Calculated properties

At the HSE06 hybrid DFT level, a neutral Y vacancy in a sheet of YSiTe3 (supercell size: 40 atoms) shows an electron affinity (EA) of 5.83 eV.
At the HSEsol level, the (11-20) InAl3P3Sb surface in R3m, No. 160 (10.1 Å thin film) shows an electron affinity (EA) of 4.33 eV.
According to GGA-PBEsol, Se substituting for Br in a sheet of CdMn2Br6 (1 in 24) has an electron affinity (EA) of 5.45 eV.
According to HSE12, the (11-20) LaCuS2 surface in P3m1, No. 156 (6.1 Å thin film) has an electron affinity (EA) of 2.29 eV.
At the GGA-PBEsol level, the (11-20) SrBiO3 surface in R-3, No. 148 (9.1 Å thin film) shows an electron affinity (EA) of 4.45 eV.
According to GGA-PBEsol, a neutral Te vacancy (site 1 of 4) in a sheet of Sb4SSeTe4 (supercell size: 20 atoms) (remark: doubtful) has an electron affinity (EA) of 4.33 eV.
At the WC level, the (101) BaAl2Te4 surface in P4/nbm, No. 125 (5.2 Å thin film) shows an electron affinity (EA) of 2.70 eV.
According to HSE12s, a sheet of ZrTe (remark: doubtful) has an electron affinity (EA) of 3.76 eV.
At the HSE06 hybrid DFT level, an As dopant on a S site (next to 1 Mn and 2 Ni) in a sheet of MnNiS4 (site fraction 1/24) (remark: doubtful) shows an electron affinity (EA) of 5.78 eV.
According to HSE06 hybrid DFT, the (110) Fr3Bi surface in Fm-3m, No. 225 (6.6 Å thin film) (remark: doubtful: this k-mesh is coarse for a metal) has an electron affinity (EA) of 1.92 eV.
According to r2SCAN+rVV10, the (010) facet of NaNiO2 (sodium nickel oxide) in P21/c, No. 14 (6.0 Å thin film) has an electron affinity (EA) of 3.52 eV.
At the HSE06 hybrid DFT level, the (010) Cd2P3I surface in C2/c, No. 15 (9.3 Å thin film) shows an electron affinity (EA) of 4.00 eV.